- Zn2WO5 [C2/c]: r2SCAN average volume per atom 12.1 Å3/atom